thermal atomic layer deposition of Co on Co(0001) from CoH(PF3)4 and O3, with CoH(PF3)4 dosed first, doses: 10 Pa for 2 s then 100 Pa for 10 s, with 5 s purges by a mean-field microkinetic model on r²SCAN+rVV10//rev-vdW-DF2 (worse than guessing on published processes) (remark: this model missed its lab check; self-limited growth, with solid Co3O4 favoured) → net Co growth per cycle (200 °C) 0.38 atoms/nm², net Co growth per cycle (300 °C) 1.8 atoms/nm²